Computed values

Formula, Symmetry, Functional, States at the Fermi level [per eV per atom]
MgPtZn, P-6m2, r²SCAN, 0.27
SrIrPd2Al4, R-3m, r²SCAN, 0.46
Mg8Ni2In, C2/m, r²SCAN, 0.36
Sr2Mg3Zn2, C2/m, r²SCAN, 0.63
cubic Laves phase YbFe2, Fd-3m, r²SCAN, 1.00
CaSnGe, P3m1, r²SCAN, 0.078
UFeAl, Amm2, r²SCAN, 1.12
W5Mo7, P2/m, r²SCAN, 0.51
Ca4Pd4Sn3, C2/c, r²SCAN, 0.37
Y2Ti3Sn4, Pnma, r²SCAN, 0.54
Zr4RhGe, I422, r²SCAN, 0.81
MgNiPtIn, F-43m, r²SCAN, 0.48
TiNbGe2Sb2, P4mm, r²SCAN, 0.33
Y2ScPt2, P4/mbm, r²SCAN, 0.57
Y4ScAg5, P4/mmm, r²SCAN, 0.59
MgPd6Sb, P4/mmm, r²SCAN, 0.54